DFT results

HfBa2STe2Se (space group Immm), -0.8% biaxial strain parallel to (010) | hybrid DFT (HSE06) | longest center-to-vertex distance in the S coordination polyhedron: 2.463 angstrom | εzz (z normal to the (010) plane): 0.392 %
C12H4I4Se2S4 (space group P-1), under an applied pressure of 2 GPa | r2SCAN+rVV10 | longest center-to-vertex distance in the S coordination polyhedron: 1.717 angstrom | relative change in volume ΔV/V0: -8.547 %
C20H8S2 (space group P21/c), under an applied pressure of 6 GPa | HSE06+D3 | longest center-to-vertex distance in the S coordination polyhedron: 1.747 angstrom | relative change in volume ΔV/V0: -20.85 %
C8H6N2O2S4 (space group P-1), at 6 GPa | HSE06+D3 | longest center-to-vertex distance in the S coordination polyhedron: 1.733 angstrom | relative change in volume ΔV/V0: -22.19 %
Zn2SSe (space group Cm), under uniaxial strain of +0.5% in the [100] direction | DFT (r2SCAN) | longest center-to-vertex distance in the S coordination polyhedron: 2.365 angstrom | strain averaged over the two transverse directions: -0.148 %
InY3S6 (space group Cmc21) | hybrid DFT (HSE06) | longest center-to-vertex distance in the S coordination polyhedron: 2.909 angstrom
LaPS (space group Pnma) | hybrid DFT (HSE06) | longest center-to-vertex distance in the S coordination polyhedron: 3.005 angstrom
C12H4N4S3 (space group Pna21), under an applied pressure of 3 GPa | r2SCAN+D3(BJ) | longest center-to-vertex distance in the S coordination polyhedron: 1.721 angstrom | relative change in volume ΔV/V0: -13.00 %
Cu2ZnGeS4 (CZGS) (space group Ama2), +1.5% biaxial strain parallel to (100) | DFT (r2SCAN) | longest center-to-vertex distance in the S coordination polyhedron: 2.521 angstrom | εzz (z normal to the (100) plane): -1.561 %
Zn2Cd4S3Te3 (space group Cm), -0.5% biaxial strain parallel to (001) | hybrid DFT (HSE06) | longest center-to-vertex distance in the S coordination polyhedron: 2.584 angstrom | εzz (z normal to the (001) plane): 0.388 %
InBiCa2S5 (space group Cmc21), under an applied pressure of 2 GPa | hybrid DFT (HSE06) | longest center-to-vertex distance in the S coordination polyhedron: 3.355 angstrom | relative change in volume ΔV/V0: -3.758 %
Bi2SO5 (space group P1) | hybrid DFT (HSE06) | longest center-to-vertex distance in the S coordination polyhedron: 1.540 angstrom